DFT results

Lu2NS (R3m) | DFT (PBEsol) | bulk modulus: 137 GPa